(3OH + H2O)/AlN(0001) with one adsorbate on each top-layer Al, C atom (in C8H26HfN4; bonded to 3 H and N; one of 8 alike) of reacted Hf(NMe2)4 (turned into C8H26HfN4 (with H2 from the slab, on O)), coverage 1.00 per nm²; r2SCAN ΔSCF on r2SCAN+rVV10 geometries (remark: not checked against measurements; the slab has an unscreened polarization field; the surface is metastable, as it has a lower form; other products may be lower); core-level C 1s binding-energy shift (relative to C bonded to 3 H and N in gaseous Hf(NMe2)4, a mean over 8 such atoms): 0.64 eV; initial-state part of the C 1s shift (relative to C bonded to 3 H and N in gaseous Hf(NMe2)4, a mean over 8 such atoms): 1.49 eV; final-state (screening) part of the C 1s shift (relative to C bonded to 3 H and N in gaseous Hf(NMe2)4, a mean over 8 such atoms): -0.85 eV
wurtzite-type AlN with gallium substituted on 4.17% and lanthanum on 4.17% of the cation sites, stress-free, one quasi-random Al44Ga2La2N48 cell, uniform polarization reversal through the layered hexagonal structure; r2SCAN+rVV10 (remark: not checked against measurements); switching barrier: 276.6 meV per formula unit; energy of the reversed state relative to the start, with the dopants left in place: 1.0 meV per formula unit; spontaneous polarization (half the charge switched along c): 131.4 μC/cm²
gas-phase oxidative addition of SiHCl3 to RhH(CO)3 to form RhH2(SiCl3)(CO)3; ωB97M-V//ωB97X-D3(BJ) (remark: this method missed its lab check on transition metals' reaction enthalpies); reaction enthalpy at 298 K: -81.1 kJ/mol; Gibbs energy of reaction at 100 °C and 1 bar: -14.8 kJ/mol; Gibbs energy of reaction at 200 °C and 1 bar: 3.8 kJ/mol; Gibbs energy of reaction at 300 °C and 1 bar: 22.2 kJ/mol; Gibbs energy of reaction at 400 °C and 1 bar: 40.6 kJ/mol
reactant complex of the gas-phase oxidative addition Rh(C2H4)(acac) + CH3OH → RhH(C2H4)(CH3O)(acac), singlet; acac: acetylacetonate; ωB97X-D3(BJ); O-H distance (bond that the reaction breaks): 0.97 Å; O-H Mayer bond order (bond that the reaction breaks): 0.94; Rh-O distance (bond that the reaction forms): 2.13 Å; Rh-O Mayer bond order (bond that the reaction forms): 0.35; Rh-H distance (bond that the reaction forms): 2.51 Å; Rh-H Mayer bond order (bond that the reaction forms): 0.00
isolated Sn adatom at the B-type step (triangular microfacet) on Cu(111); transition-state theory on r2SCAN+rVV10 (remark: this method missed its lab check on barriers); rate per path of descending the step by a hop (25 °C): 380 s⁻¹; rate per path of descending the step by a hop (100 °C): 30000 s⁻¹; rate per path of descending the step by a hop (250 °C): 4.4e+06 s⁻¹; rate per path of descending the step by a hop (400 °C): 7e+07 s⁻¹
reaction CoCp(CO)2* → Co(cyclo[CCHCHCHCH])(CO)2* + H* on Co/Si-terminated CoSi2(110); optB88-vdW//rev-vdW-DF2 (remark: the same calculation in rev-vdW-DF2 missed its lab check; it probably has a faster way to split); activation barrier from the adsorbed reactant: 1.05 eV; energy of the transition state relative to the gas-phase reactant: -0.77 eV
HfO2 (Pca21), F on O's site next to N on O's site, charge -1, spin 1/2, on the O site with 3 Hf at a mean 2.10 Å and the O site with 4 Hf at a mean 2.18 Å, about C1 symmetry, nucleus: O with 3 Hf at 2.03 to 2.15 Å, 2.15 Å from the atom with the most spin; hybrid DFT (HSE06) (remark: this charge is never the stable one; the electron may be partly the host's own); isotropic ¹⁷O hyperfine coupling a: -15.2 MHz; axial ¹⁷O hyperfine coupling b (A∥ = a + 2b): -5.39 MHz; quadrupole coupling eQVzz/h of ¹⁷O: 2.16 MHz; field-gradient asymmetry η: 0.35; net spin on the atom (in its Voronoi cell): 0.072 electrons; net s spin on the atom (in its PAW sphere): 0.002 electrons
wurtzite GaN, nearest-neighbor Ca_Ga–V_N pair, charge +1, spin 1/2, about Cs symmetry, nucleus: Ga with 3 N at 1.88 to 1.90 Å, with the most spin, mean of 2 alike; r2SCAN on HSE06 geometries; quadrupole coupling eQVzz/h of ⁶⁹Ga: 74.2 MHz; net spin on the atom (in its Voronoi cell): 0.179 electrons
methanol vapor adsorbed on unpassivated Ag(111), coverage 0.87 per nm², intact; r2SCAN+rVV10; shortest bond from adsorbate O to surface Ag: 2.49 Å; largest change in C-O bond length on adsorption: 0.012 Å; largest change in C-H bond length on adsorption: -0.006 Å; largest change in O-H bond length on adsorption: 0.005 Å
Al4Sb3As (P-43m, cubic), point defect Sn_Al, an ordered alloy; r2SCAN+rVV10; Bader charge of the Sn atom (defect charge +1): 0.51 e
SiH4* → SiH3* + H* on I-precovered, Si-terminated tetragonal MoSi2(112) (6.5 I/nm²), 1.24 nm² cell; RPBE//rev-vdW-DF2 (remark: the layer has a lower arrangement that the search missed; the surface itself rearranges); energy of the transition state relative to the gas-phase reactant: 1.97 eV
graphene-supported single Re adatom; transition-state theory on r2SCAN+rVV10 (remark: this method missed its lab check on barriers; functionals disagree on its spin; the prefactor is assumed, and may be tenfold off; only a scale, as the barrier is under 3 kT); rate per path of hopping in the easiest direction (25 °C): 6.2e+12 s⁻¹; rate per path of hopping in the easiest direction (100 °C): 7.8e+12 s⁻¹; rate per path of hopping in the easiest direction (250 °C): 1.1e+13 s⁻¹; rate per path of hopping in the easiest direction (400 °C): 1.4e+13 s⁻¹
initially bare rutile GeO2(110), after replacing 3.7 O per nm² by 2 F each, 1.07 nm² cell; RPBE//r2SCAN+rVV10 (remark: sensitive to the slab's thickness); shift of the vacuum level from the unmodified surface (against the potential deep in the slab): 0.98 eV
O-site-doped In2O3 (Ia-3) with [I]/([I] + [O]) = 1.04% (4.8×10²⁰ cm⁻³), periodic array of neutral dopants, at the undoped r2SCAN lattice, no spin-orbit coupling; DFT (r2SCAN) (remark: not checked against measurements); shift on doping of the lowest level into which the valence band edge splits: -0.029 eV; spectral weight of the lowest level into which the valence band edge splits: 88 %; shift on doping of the second-lowest level into which the valence band edge splits: 0.064 eV; spectral weight of the second-lowest level into which the valence band edge splits: 8 %
a-In-Ga-O (cation ratio In:Ga = 1:1), Ga atom (bonded to 4 O at 1.84 to 1.89 Å), defect-free, quenched sample 8; HSE06 on r2SCAN geometries (remark: such values missed their lab check; a learned potential made the glass); quadrupole coupling C_Q of ⁷¹Ga: 20.0 MHz
a-In-Zn-O (cation ratio In:Zn = 1:3), O atom (bonded to 1 In and 3 Zn; 2.51 Å from the defect) at an O vacancy with one H 4.1 Å away (charge -1; as H on metal; the missing O was bonded to 1 In and 3 Zn; the metals nearest to the vacant site are In at 1.4 Å, Zn at 1.8 Å, Zn at 2.1 Å, Zn at 2.7 Å and Zn at 3.3 Å); HSE06 on r2SCAN geometries (remark: such values missed their lab check; a learned potential made the glass; it may ionize in a larger cell; metals trap two of the electrons, and in HSE06 such forms are almost never as stable as charge +1); quadrupole coupling C_Q of ¹⁷O: -1.25 MHz
Al3Sc (Pm-3m, cubic), randomly distributed F interstitials, 2.9 per 100 lattice sites; DFT-PBEsol (remark: the interstitials may not be on their most stable site); density of states at the Fermi level: 0.34 states/(eV atom)
aqueous [Mn(C4H4O6)(H2O)4]⁺, octahedral, quintet, ligand bound by 1 alcohol O and 1 carboxyl O, protonated at alcohol O and carboxyl O; ligand, in any protonation state: L-tartrate; B3LYP-D4/C-PCM with no outer waters; highest harmonic wavenumber: 3829 cm-1
the first transition state in the aqueous cleavage of the Si-N bond of Si(OSi(OH)3)(OH)2-NHSiH3 (a cluster model of nitride with silica on it) by water (helped by NH3), 3 further explicit waters, etchant at 1 mol/L, associative path; at this point: Si-O forms and H transfer; ωB97M-V/SMD//B3LYP-D4; Si-N Wiberg bond order (bond to the leaving group): 0.78; intrinsic atomic orbital charge on the central Si: 1.84 e; intrinsic atomic orbital charge on the leaving N: -1.18 e; Si-O Wiberg bond order (forming bond): 0.28
the gas-phase protolysis In(CH3)3 + HBr → In(CH3)2Br + CH4; PW6B95-D3(BJ)//ωB97X-D3(BJ) (remark: the same calculation in ωB97M-V missed its lab check on activation energies); activation enthalpy at 298 K (from separated reactants, singlet path): 2.6 kJ/mol
As diffusion in bulk fcc Ir; RPBE (remark: the same calculation in r2SCAN missed its lab check); migration barrier of the pair of substitutional As and a vacancy on Ir sites: 1.87 eV
a-Ga-Zn-O (cation ratio Ga:Zn = 5:1), Ga atom (neighbours O at 1.82, 1.90 and 1.93 Å; H at 1.54 Å; nearest metal Zn at 3.05 Å; 1.54 Å from the defect) at an O vacancy with one H 2.8 Å away (charge -1; as H on metal; the missing O was bonded to 3 Ga; the metals nearest to the vacant site are Ga at 1.5 Å, Ga at 1.6 Å, Ga at 2.3 Å, Ga at 2.9 Å and Ga at 3.1 Å); DFT (r2SCAN) (remark: not checked against measurements; a learned potential made the glass; metals trap two of the electrons; without the cell's charged background, about 0.2 eV higher per unit of positive charge; with the core hole its sign may differ); initial-state Ga 1s binding-energy shift (relative to its element's mean in the defect-free film): -0.58 eV; initial-state Ga 1s binding-energy shift (relative to the same atom without the defect): -0.53 eV
amorphous 5:1:6 indium-gallium-zinc oxide, In atom (with a share of the trapped electrons; neighbours O at 2.12, 2.15 and 2.20 Å; nearest metal Zn at 2.60 Å; 1.27 Å from the defect) at an O vacancy (charge 0; the missing O was bonded to 1 In and 2 Zn; nearest metals In at 1.3 Å, Zn at 1.7 Å, Zn at 2.7 Å, Zn at 2.8 Å and Zn at 3.2 Å); DFT (r2SCAN) (remark: a learned potential made the glass; includes a lasting rearrangement of the glass); gain of s electrons in the atom's sphere (relative to the same atom without the defect): 0.19
hydroxylated α-Al2O3(0001), with 5.1 terminal OH and 5.1 bridging OH per nm², etch step *Al + *OH + HCl(g) → *Al-Cl + H2O(g) (HCl turning OH into H2O), 1.37 nm² cell; r2SCAN+rVV10; highest occupied level of the slab (before the step, relative to vacuum): -7.48 eV; lowest unoccupied level of the slab (before the step, relative to vacuum): -1.76 eV; highest occupied level of the slab (after the step, with any gaseous product gone, relative to vacuum): -7.71 eV; lowest unoccupied level of the slab (after the step, with any gaseous product gone, relative to vacuum): -1.97 eV
elementary step Si3H8(ads) + I(ads) → SiH3SiH2SiH2(ads) + HI(ads) on Si-terminated Mo3Si(110) at a precoverage of 5.9 I nm⁻², 1.35 nm² cell; harmonic transition-state theory on optB88-vdW//rev-vdW-DF2 (remark: the same calculation in rev-vdW-DF2 missed its lab check on clean surfaces' barriers; the layer rearranges into a higher form than its reference, and a lower one may exist); log10 of the backward rate constant in s⁻¹ (300 °C, per site at unit coverages): -1.6
step MoCl5* + Al* → MoCl4* + AlCl* on Mo(321) with a preadsorbed Al coverage of 5.4 nm⁻², 1.11 nm² cell; r2SCAN+rVV10//rev-vdW-DF2 (remark: the same calculation in rev-vdW-DF2 missed its lab check on clean surfaces' barriers; the clean surface was searched harder than the layer); energy of the transition state less that on the clean surface, both relative to the gas: 2.42 eV
GaAlAs2 (P-4m2) with C on 12.5% of the Al sites (1.4×10²¹ cm⁻³), ordered alloy, periodic array of neutral dopants, at the undoped r2SCAN lattice, no spin-orbit coupling; HSE06 on r2SCAN geometries (remark: not checked against measurements); energy of the conduction valley at Γ relative to the band edge (undoped host): 0.049 eV; energy of the conduction valley at 0.94 of the way from Γ to M relative to the band edge (undoped host): 0.254 eV; change on doping in the energy of the conduction valley at 0.94 of the way from Γ to M relative to the band edge: 0.064 eV
amorphous 5:1:3 indium-gallium-zinc oxide, O atom (neighbours Ga at 1.84 Å (which has 4 O), Zn at 1.94 Å (4 O), Zn at 2.20 Å (5 O), Zn at 2.40 Å (5 O); 3.26 Å from the defect) at an O vacancy (charge +2; the missing O was bonded to 2 In and 2 Zn; nearest metals Zn at 2.4 Å, In at 2.6 Å, Zn at 2.6 Å, In at 2.7 Å and In at 3.3 Å), 1 eV broadening, energy scale calibrated to ZnO's measured peak; r2SCAN with half a core hole (remark: such values missed their lab check; a learned potential made the glass; includes a lasting rearrangement of the glass); onset of the O K-edge absorption (where the cross-section reaches 0.25 Mb): 531.49 eV; centroid of the O K-edge absorption (over 528 to 548 eV): 538.57 eV; peak energy of the O K-edge absorption (1st of 2 peaks): 535.0 eV; peak energy of the O K-edge absorption (2nd of 2 peaks): 537.6 eV
monolayer AgBiP2Se6 in the CuInP2S6 structure, in a form with no polar shift, on the polar form's lattice; DFT (r2SCAN) (remark: not checked against measurements; it has no polar well); energy relative to the polar form: 0.02 meV per 10-atom cell
RuTi (Pm-3m, cubic), Be diffusion by exchange with a vacancy, on Ru's site, paired with a vacancy of Ru; DFT (r2SCAN) (remark: a structure wasn't relaxed in its final electronic state); Bader charge of Be (at the transition state): 1.40 e; magnetic moment of Be (at the transition state): 0.01 μB; relaxation volume (at the transition state): -2.7 Å³; shortest Be-Ru distance (at the transition state): 2.19 Å; shortest Be-Ti distance (at the transition state): 2.57 Å
Cu on Si's site near the interface of pseudomorphic Si0.75Ge0.25 on Si(001), 2.0 Å into the Si0.75Ge0.25 from interface 1, at a site bonded to 4 Si, Fermi level at the VBM of Si0.75Ge0.25, against fcc Cu and Si; DFT (r2SCAN) (remark: one site in one model; not checked against measurements); formation energy (charge 0): 2.26 eV; formation energy (charge -1): 2.34 eV; formation energy (charge -2): 2.86 eV
amorphous In-Zn oxide (In:Zn = 5:1), In atom (bonded to 6 O; 2.65 Å from the defect) at interstitial H (charge -1; as a hydroxyl; nearest metals In at 2.6 Å, In at 3.0 Å, In at 3.0 Å, In at 3.3 Å and In at 3.3 Å); DFT (r2SCAN) (remark: not checked against measurements; a learned potential made the glass; the structure isn't a minimum in HSE06; it may ionize in a larger cell; metals trap two of the electrons, and in HSE06 such forms are almost never as stable as charge +1; includes a lasting rearrangement of the glass; without the cell's charged background, about 0.2 eV higher per unit of positive charge; with the core hole its sign may differ); initial-state In 1s binding-energy shift (relative to its element's mean in the defect-free film): 0.08 eV; initial-state In 1s binding-energy shift (relative to the same atom without the defect): -0.17 eV